DFT results

r2SCAN predicts that a Ga atom (bonded to 4 O; 3.40 Å from the defect) at interstitial H (charge -1; as H on metal; nearest metals Ga at 1.6 Å, In at 2.3 Å, Zn at 2.7 Å, Ga at 3.0 Å and Ga at 3.0 Å) in low-density a-InGaZnO4 (ρ = 4.75 g/cm³) (remark: not checked against measurements; a learned potential made the glass; usually not the lowest form at this charge; includes a lasting rearrangement of the glass; without the cell's charged background, about 0.2 eV higher per unit of positive charge; with the core hole its sign may differ) has an initial-state Ga 1s core-level shift (CLS) from the mean Ga binding energy in the defect-free film of -0.04 eV and a defect-induced initial-state shift in the Ga 1s binding energy of the same atom of -0.05 eV.